FrOsF6 (space group R-3), (11-20) surface, 8.1 Å film by DFT (r2SCAN) -> γ_surf 0.10 J/m^2
pilsenite (Bi4Te3) (space group R-3m), (11-20) surface, 4.5 Å film by DFT (LDA) (remark: doubtful: it includes the strain energy of another functional's geometry) -> γ_surf 0.40 J/m^2
(101̄0)-oriented Ga₅IrZr₃ surface (space group P6̄2m, no. 189), 23.0 Å film by PET-OMat-S (machine-learned potential) -> γ_surf 1.35 J/m^2
(112̄0)-oriented AsCaHZn surface (space group R3̄m, no. 166), 10.2 Å film by DFT-PBEsol -> γ_surf 0.74 J/m^2
(100)-oriented O₄Sc₄Se₄Ti surface (space group C2/m, no. 12), 19.7 Å film by HSE12s (remark: doubtful: it includes the strain energy of another functional's geometry) -> γ_surf 0.94 J/m^2
(110)-oriented Au₂CuPd₂ surface (space group C2/m, no. 12), 10.6 Å film by DFT (r2SCAN) -> γ_surf 1.54 J/m^2
(010)-oriented AuCa₃Pd₂ surface (space group Cmmm, no. 65), 14.8 Å film by PET-OMat-S (machine-learned potential) -> γ_surf 0.63 J/m^2
Nb2RuAl3 (space group P63/mmc), (10-10) surface, 4.5 Å film by DFT (r2SCAN) -> γ_surf 1.97 J/m^2
(110)-oriented AgBiSn surface (space group I4mm, no. 107), 11.9 Å film by r2SCAN+D3(BJ)-ATM -> γ_surf 0.43 J/m^2
(100)-oriented Se₂Te₃Zn₅ surface (space group Imm2, no. 44), 8.3 Å film by HSE12+SOC (remark: doubtful: it includes the strain energy of another functional's geometry) -> γ_surf 0.28 J/m^2
Sc2RuZn2 (space group I4/mmm), (110) surface, 4.5 Å film by HISS (remark: doubtful: it includes the strain energy of another functional's geometry) -> γ_surf 1.52 J/m^2
(010)-oriented Si₄Sr₅ surface (space group C2/m, no. 12), 9.6 Å film by hybrid DFT (HSE06) (remark: doubtful: it includes the strain energy of another functional's geometry) -> γ_surf 0.86 J/m^2
(010)-oriented AlAu₆Y surface (space group C2/m, no. 12), 6.5 Å film by hybrid DFT (HSE06) (remark: doubtful: it includes the strain energy of another functional's geometry) -> γ_surf 1.01 J/m^2
FeCr2S4 (space group C2/m), (001) surface, 10.2 Å film by DFT-PBEsol -> γ_surf 2.11 J/m^2
(100)-oriented AgGe₂Ir surface (space group Pmn2₁, no. 31), 5.5 Å film by MACE-MPA-0 (machine-learned potential) -> γ_surf 0.69 J/m^2
(112̄0)-oriented Ba₂CdO₂S₂Zn surface (space group P3m1, no. 156), 8.2 Å film by PBEsol+D3(BJ) (remark: doubtful: it includes the strain energy of another functional's geometry) -> γ_surf 0.87 J/m^2
Cr2CoB2 (space group P4/mbm), (101) surface, 5.2 Å film by hybrid DFT (HSE06) (remark: doubtful: it includes the strain energy of another functional's geometry) -> γ_surf 3.15 J/m^2
(001)-oriented N₃Sc₂Zr₂ surface (space group C2/m, no. 12), 5.4 Å film by DFT-PBEsol -> γ_surf 2.19 J/m^2
Ni2CuAl2 (space group R3m), (11-20) surface, 5.3 Å film by DFT (LDA) (remark: doubtful: it includes the strain energy of another functional's geometry) -> γ_surf 1.91 J/m^2
(001)-oriented GaLa₂N₃ surface (space group C2/c, no. 15), 17.8 Å film by HISS (remark: doubtful: it includes the strain energy of another functional's geometry) -> γ_surf 1.43 J/m^2
(001)-oriented Cr₄S₈Sn surface (space group F4̄3m, no. 216), 5.0 Å film by DFT (LDA) (remark: doubtful: it includes the strain energy of another functional's geometry) -> γ_surf 0.58 J/m^2
VCu2 (space group I4/mmm), (101) surface, 9.8 Å film by r2SCAN+D3(BJ)-ATM -> γ_surf 2.57 J/m^2
Y2SnTe4 (space group C2/m), (001) surface, 20.3 Å film by r2SCAN+D3(BJ)-ATM (remark: doubtful: it includes the strain energy of another functional's geometry) -> γ_surf 0.99 J/m^2
(001)-oriented NiSiW surface (space group Pnma, no. 62), 10.4 Å film by DFT (r2SCAN) -> γ_surf 2.76 J/m^2
(100)-oriented RuZr₄ surface (space group I4/m, no. 87), 11.7 Å film by HSEsol (remark: doubtful: it includes the strain energy of another functional's geometry) -> γ_surf 2.16 J/m^2
(010)-oriented AsRhS surface (space group Pca2₁, no. 29), 11.5 Å film by DFT (r2SCAN) -> γ_surf 1.51 J/m^2
(010)-oriented HfNi₂Ti surface (space group P2₁/m, no. 11), 9.9 Å film by HISS (remark: doubtful: it includes the strain energy of another functional's geometry) -> γ_surf 2.33 J/m^2
(110)-oriented AgCoZr₄ surface (space group P4/mmm, no. 123), 4.5 Å film by HSE12s (remark: doubtful: it includes the strain energy of another functional's geometry) -> γ_surf 1.85 J/m^2
AgAl3 (space group Pmmn), (100) surface, 5.8 Å film by DFT (r2SCAN) -> γ_surf 0.94 J/m^2
(112̄0)-oriented As₂B₄PSb surface (space group R3m, no. 160), 6.8 Å film by DFT (r2SCAN) -> γ_surf 1.35 J/m^2
YRuO4 (space group P21/c), (001) surface, 7.2 Å film by DFT-PBEsol -> γ_surf 1.11 J/m^2
SrCaAu2Sn2 (space group P-3m1), (11-20) surface, 7.2 Å film by DFT-PBEsol -> γ_surf 0.95 J/m^2